[r2SCAN+rVV10] SrCe2Se4 in I-42d: formation energy = -2.28 eV per atom
[r2SCAN meta-GGA] AuPdPt4 in P4/mmm: formation energy = 0.02 eV per atom
[r2SCAN meta-GGA] La2Ni5Cu12 in R-3m: formation energy = -0.11 eV per atom
[r2SCAN+rVV10] Dy2PmSe6Tl3 in C2/m: formation energy = -1.60 eV per atom
[r2SCAN meta-GGA] MoTiV in P3m1: formation energy = -0.07 eV per atom
[r2SCAN meta-GGA] RhTi3 in Pm-3n: formation energy = -0.44 eV per atom
[r2SCAN+rVV10] C7H8O2 in P21/c: formation energy = -0.16 eV per atom
[r2SCAN meta-GGA] Al2FeRh4Zn in P4/mmm: formation energy = -0.80 eV per atom
[r2SCAN+U] Ce6OsBr10 in P-1: formation energy = -1.91 eV per atom
[r2SCAN+rVV10] C16H14N2O4S in P-1: formation energy = -0.22 eV per atom
[r2SCAN meta-GGA] URuGa in P-62m: formation energy = -0.46 eV per atom
[r2SCAN meta-GGA] SrGeS2 in Pmc21: formation energy = -1.36 eV per atom
[r2SCAN meta-GGA] AgZn2 in C2/m: formation energy = -0.03 eV per atom
[r2SCAN meta-GGA] KCdPdF6 in Imma: formation energy = -2.18 eV per atom
[r2SCAN meta-GGA] Cl2O2PrSm in P4mm: formation energy = -3.39 eV per atom
[r2SCAN+rVV10] Cd2FSb5Sr5 in Cmcm: formation energy = -1.40 eV per atom
[r2SCAN meta-GGA] In6La2RhSn2 in P4/mmm: formation energy = -0.58 eV per atom
[r2SCAN meta-GGA] CuGe3La2Zn4 in P-4m2: formation energy = -0.52 eV per atom
[r2SCAN meta-GGA] MnZn2 in I41/amd: formation energy = -0.09 eV per atom
[r2SCAN+U] AmBa4Mn3O12 in R-3m: formation energy = -2.71 eV per atom
[r2SCAN meta-GGA] ordered CaIn0.5Al0.5 in Fm-3m: formation energy = -0.39 eV per atom
[r2SCAN meta-GGA] SrCo4In6 in Fmm2: formation energy = -0.09 eV per atom
[r2SCAN meta-GGA] La2YIn9 in P4/mmm: formation energy = -0.57 eV per atom
[r2SCAN+rVV10] BiO2Rb7 in Cmmm: formation energy = -0.81 eV per atom